rev-vdW-DF2 predicts that a sheet of CoCrS2Br2 [Pmm2] (1 layer) has a largest on-site spin moment of 2.763 μB. HSE06@PBE gives InGa4AlN6 [Cm] a calculated largest gap near E_F of 2.780 eV and a calculated HOMO-LUMO gap of 2.780 eV.